Simulation summary

We ran PBEsol+DMFT on W substituting for Ni in Ni (space group Fm-3m) (12.5% W) and found that its largest local d moment surviving at long times in the paramagnet is 0.454 Bohr magnetons and its maximum instantaneous local moment of a d shell is 1.036 Bohr magnetons.
When a (100) surface slab of Fe$_{5}$Rh (≈13-Å-thick layer) is calculated with PBEsol+DMFT, the largest local d moment surviving at long times in the paramagnet is 2.713 Bohr magnetons and the maximum instantaneous local moment of a d shell is 2.889 Bohr magnetons.
When La3CoGa3Ge2 (space group P-62m) is calculated with PBEsol+DMFT, the largest local d moment surviving at long times in the paramagnet is 0.293 Bohr magnetons, the maximum instantaneous local moment of a d shell is 1.486 Bohr magnetons and the quasiparticle mass enhancement 1/Z is 1.246.
When a neutral manganese-on-silver antisite (Mn$_\text{Ag}$) (4-fold site) in Ag$_{2}$MnCl$_{5}$ (space group P1) (32-site supercell) is calculated with PBEsol+DMFT, the largest local d moment surviving at long times in the paramagnet is 4.840 Bohr magnetons and the maximum instantaneous local moment of a d shell is 4.856 Bohr magnetons.
When a substitutional nitrogen impurity at the carbon site (N$_\text{C}$) in Ni$_{3}$InC (space group R$\bar{3}$m) (1-in-7 replacement) is calculated with PBEsol+DMFT, the largest local d moment surviving at long times in the paramagnet is 0.057 Bohr magnetons and the maximum instantaneous local moment of a d shell is 1.024 Bohr magnetons.
When Ta$_{2}$NbVN$_{4}$ (space group P$\bar{6}$m2) is calculated with PBEsol+DMFT, the largest local d moment surviving at long times in the paramagnet is 0.066 Bohr magnetons and the maximum instantaneous local moment of a d shell is 1.686 Bohr magnetons.
When Nb$_{2}$FeB$_{2}$ (space group P4/mbm) is calculated with PBEsol+DMFT, the largest local d moment surviving at long times in the paramagnet is 1.668 Bohr magnetons and the maximum instantaneous local moment of a d shell is 2.213 Bohr magnetons.
We ran PBEsol+DMFT on NaGdCoWO$_{6}$ (space group P2$_{1}$) and found that its largest local d moment surviving at long times in the paramagnet is 2.800 Bohr magnetons and its maximum instantaneous local moment of a d shell is 2.844 Bohr magnetons.
When D03 Fe$_{3}$Si is calculated with PBEsol+DMFT, the largest local d moment surviving at long times in the paramagnet is 2.361 Bohr magnetons and the maximum instantaneous local moment of a d shell is 2.620 Bohr magnetons.
When Ba2MnAs2O8 (space group P-1) is calculated with PBEsol+DMFT, the largest local d moment surviving at long times in the paramagnet is 4.847 Bohr magnetons and the maximum instantaneous local moment of a d shell is 4.862 Bohr magnetons.
When the (110) surface of NbPt2 (space group I4/mmm) (4.8 Å film) is calculated with PBEsol+DMFT, the largest local d moment surviving at long times in the paramagnet is 0.136 Bohr magnetons, the maximum instantaneous local moment of a d shell is 1.723 Bohr magnetons and the quasiparticle mass enhancement 1/Z is 1.081.
We ran PBEsol+DMFT on a neutral S vacancy (next to 1 Ag and 3 Ni) in Ni6AgS8 (space group R-3) (30-atom cell) and found that its largest local d moment surviving at long times in the paramagnet is 0.191 Bohr magnetons and its maximum instantaneous local moment of a d shell is 1.091 Bohr magnetons.
When B20 NiSi is calculated with PBEsol+DMFT, the largest local d moment surviving at long times in the paramagnet is 0.030 Bohr magnetons and the maximum instantaneous local moment of a d shell is 0.963 Bohr magnetons.
We ran PBEsol+DMFT on a substitutional gallium impurity at the zinc site (Ga$_\text{Zn}$) in Zn$_{2}$SbNi$_{3}$O$_{8}$ (space group R$\bar{3}$m) (1-in-4 replacement) (remark: not the ground state) and found that its largest local d moment surviving at long times in the paramagnet is 1.843 Bohr magnetons and its maximum instantaneous local moment of a d shell is 1.887 Bohr magnetons.
When Fe$_{2}$CoPt$_{2}$Ni (space group P4mm) is calculated with PBEsol+DMFT, the largest local d moment surviving at long times in the paramagnet is 2.629 Bohr magnetons and the maximum instantaneous local moment of a d shell is 2.849 Bohr magnetons.
When a substitutional oxygen impurity at the fluorine site (O$_\text{F}$) in Cs$_{2}$CaMnF$_{6}$ (space group Fm$\bar{3}$m) (1-in-18 replacement) is calculated with PBEsol+DMFT, the largest local d moment surviving at long times in the paramagnet is 4.923 Bohr magnetons and the maximum instantaneous local moment of a d shell is 4.930 Bohr magnetons.
When Al substituting for Ga (site 2 of 3) in ScFe6Ga6 (space group C2/m) (1 in 12) is calculated with PBEsol+DMFT, the largest local d moment surviving at long times in the paramagnet is 1.511 Bohr magnetons and the maximum instantaneous local moment of a d shell is 2.191 Bohr magnetons.
We ran PBEsol+DMFT on the (101) surface of Ba2CaCu2ZnO6 (space group P4/mmm) (3.7 Å film) and found that its largest local d moment surviving at long times in the paramagnet is 0.827 Bohr magnetons and its maximum instantaneous local moment of a d shell is 0.933 Bohr magnetons.
When a neutral Fe-on-Ag antisite in FePd9Ag2 (space group P4/mmm) (24-atom cell) is calculated with PBEsol+DMFT, the largest local d moment surviving at long times in the paramagnet is 3.056 Bohr magnetons and the maximum instantaneous local moment of a d shell is 3.155 Bohr magnetons.
When the (110) surface plane of PdNi$_{3}$ (space group P4/mmm) (thickness t = 7.3 Å) is calculated with PBEsol+DMFT, the largest local d moment surviving at long times in the paramagnet is 0.815 Bohr magnetons, the maximum instantaneous local moment of a d shell is 1.049 Bohr magnetons and the quasiparticle mass enhancement 1/Z is 4.380.
When RhPt$_{4}$Al$_{5}$ (space group P4/m) is calculated with PBEsol+DMFT, the largest local d moment surviving at long times in the paramagnet is 0.062 Bohr magnetons, the maximum instantaneous local moment of a d shell is 1.109 Bohr magnetons and the quasiparticle mass enhancement 1/Z is 1.026.
When MnCo2Sn (space group Fm-3m) is calculated with PBEsol+DMFT, the largest local d moment surviving at long times in the paramagnet is 3.511 Bohr magnetons and the maximum instantaneous local moment of a d shell is 3.668 Bohr magnetons.
When BiRuF6 (space group R-3) is calculated with PBEsol+DMFT, the largest local d moment surviving at long times in the paramagnet is 1.242 Bohr magnetons and the maximum instantaneous local moment of a d shell is 1.456 Bohr magnetons.
When Ge substituting for Si in Fe5Si (space group P4/mmm) (1 in 4) is calculated with PBEsol+DMFT, the largest local d moment surviving at long times in the paramagnet is 2.090 Bohr magnetons and the maximum instantaneous local moment of a d shell is 2.480 Bohr magnetons.
We ran PBEsol+DMFT on the (010) surface plane of Sc$_{2}$NiAs (space group Amm2) (thickness t = 5.5 Å) and found that its largest local d moment surviving at long times in the paramagnet is 0.123 Bohr magnetons, its maximum instantaneous local moment of a d shell is 1.028 Bohr magnetons and its quasiparticle mass enhancement 1/Z is 1.099.
We ran PBEsol+DMFT on ScZr$_{4}$Co$_{5}$ (space group P4/mmm) and found that its largest local d moment surviving at long times in the paramagnet is 0.573 Bohr magnetons, its maximum instantaneous local moment of a d shell is 1.521 Bohr magnetons and its quasiparticle mass enhancement 1/Z is 1.834.
When a substitutional bismuth impurity at the tungsten site (Bi$_\text{W}$) in WMnFe$_{4}$ (space group F$\bar{4}$3m) (1-in-4 replacement) is calculated with PBEsol+DMFT, the largest local d moment surviving at long times in the paramagnet is 3.470 Bohr magnetons and the maximum instantaneous local moment of a d shell is 3.657 Bohr magnetons.
When CaFeB (space group P4/nmm) is calculated with PBEsol+DMFT, the largest local d moment surviving at long times in the paramagnet is 0.553 Bohr magnetons and the maximum instantaneous local moment of a d shell is 1.747 Bohr magnetons.
We ran PBEsol+DMFT on the (001) surface plane of PrNiGe$_{2}$ (space group Cmcm) (thickness t = 4.2 Å) and found that its largest local d moment surviving at long times in the paramagnet is 0.091 Bohr magnetons, its maximum instantaneous local moment of a d shell is 1.005 Bohr magnetons and its quasiparticle mass enhancement 1/Z is 1.136.
When Co3AuN (space group Pm-3m) is calculated with PBEsol+DMFT, the largest local d moment surviving at long times in the paramagnet is 0.907 Bohr magnetons and the maximum instantaneous local moment of a d shell is 1.620 Bohr magnetons.
We ran PBEsol+DMFT on Hf7TiTa4Fe4 (space group C2/m) and found that its largest local d moment surviving at long times in the paramagnet is 0.622 Bohr magnetons, its maximum instantaneous local moment of a d shell is 1.784 Bohr magnetons and its quasiparticle mass enhancement 1/Z is 1.520.
We ran PBEsol+DMFT on hexagonal Cr$_{2}$N and found that its largest local d moment surviving at long times in the paramagnet is 0.425 Bohr magnetons and its maximum instantaneous local moment of a d shell is 2.040 Bohr magnetons.